Calculated properties

- PH2(a) → PH(a) + H(a) on the Cu(111) facet: r2SCAN+rVV10//rev-vdW-DF2 (remark: not checked against measurements) reaction energy relative to isolated adsorbed species, without coadsorbate interactions -0.24 eV
- CH2(a) → CH(a) + H(a) on the Al-terminated (100) face of NiAl: optB88-vdW//rev-vdW-DF2 (remark: not checked against measurements) reaction energy relative to isolated adsorbed species, without coadsorbate interactions 0.02 eV
- cyclo[C(CH3)CH(O)CHCHCH](ads) + O(ads) → cyclo[C(CH3)CH(O)CHCCH](ads) + OH(ads) on Ir(100): r2SCAN+rVV10//rev-vdW-DF2 (remark: not checked against measurements) reaction energy relative to isolated adsorbed species, without coadsorbate interactions 0.19 eV
- amorphous-phase GeSe2, reaction Ge-Se + NH3 → Ge-NH2 + H-Se of one molecule with one Ge-Se bond, at one 2.37 Å bond picked for a low transition state, with the attacked Ge bonded to 4 Se, and the leaving Se to 2 Ge at an angle of 101° to the bond: PBE0-D3(BJ) on r2SCAN+rVV10 geometries (remark: the same calculation in r2SCAN+rVV10 missed its lab check on reaction energies; a learned potential made the glass) energy of reaction from the separated gas molecule and glass, negative when energetically favored 0.20 eV
- reaction [CH3][N]1[SiH]2[N]([CH3])[C]12[CH3]* → cyclo[C(CH3)N(CH3)SiHN(CH3)]* on Ni(111): RPBE//rev-vdW-DF2 (remark: not checked against measurements) reaction energy relative to isolated adsorbed species, without coadsorbate interactions 1.39 eV
- H-covered InN(000-1), reaction H* + H* → H2(g) (recombinative desorption) at two neighbouring top atoms (N-H and N-H), H on three top atoms in four, 1.30 nm² cell: RPBE//r2SCAN+rVV10 (remark: not checked against measurements) overall reaction energy, products separated 4.49 eV
- reaction Hf(cyclo[CCHCHCHCH])(NH)* → Hf(NH)* + cyclo[CCHCHCHCH]* on Hf/N-terminated HfN(100): rev-vdW-DF2 (remark: this method puts whole depositions too far uphill) reaction energy relative to isolated adsorbed species, without coadsorbate interactions 1.42 eV
- the reaction SiI3N(C(CH3)(NCH3))(CH3)* → Me-amd* + SiI3* on Ni/Si-terminated NiSi(010) (axes b < a < c), Me-amd: N,N'-dimethylacetamidinate: rev-vdW-DF2 (remark: not checked against measurements; a lower, chelated state may have been missed; an adsorbate has partly split) reaction energy relative to isolated adsorbed species, without coadsorbate interactions -1.76 eV
- reaction Mo(N(CH3)2)2* + H* → Mo(N(CH3)2)* + HN(CH3)2* on Mo/Si-terminated tetragonal MoSi2(110): rev-vdW-DF2 (remark: this method puts whole depositions too far uphill) reaction energy relative to isolated adsorbed species, without coadsorbate interactions 0.66 eV
- reaction SiI* + H* → HI* + Si* on Si-terminated NiSi2(111) precovered with 15.6 Si per nm², 1.15 nm² cell: rev-vdW-DF2 (remark: not checked against measurements; the surface itself rearranges; an adsorbed state may be short-lived) reaction energy relative to isolated adsorbed species, without coadsorbate interactions 1.27 eV
- reaction Co(iPr-dad)* → Co(CH3CH(CH3)NCHCNCH(CH3)CH3)* + H* on Co/Si-terminated CoSi2(110), iPr-dad: 1,4-diisopropyl-1,4-diazabutadiene: r2SCAN+rVV10//rev-vdW-DF2 (remark: this method puts whole depositions too far uphill) reaction energy relative to isolated adsorbed species, without coadsorbate interactions 0.25 eV
- amorphous HfO2 with 6.7 OH per nm², reaction O-H* + O-HfCl3* → (O)2HfCl2* + HCl (later ligand exchange; following O-H* + HfCl4 → O-HfCl3* + HCl; the grafted Hf is bonded to one O and one OH of the surface), 1.19 nm² cell: r2SCAN+rVV10 (remark: not checked against measurements; one patch of a glass that a learned potential made) best-site reaction energy, products separated 0.97 eV